Computed values

Formula & Space group & Theory & Result \\
\hline
Er1 O2 S1 Tm1 & P3m1 & r2SCAN & ΔE(VB1–VB2) 0.00 eV \\
Ce1 N2 Zn1 & R$\bar{3}$m & r2SCAN & r2SCAN band gap without spin-orbit coupling 1.53 eV \\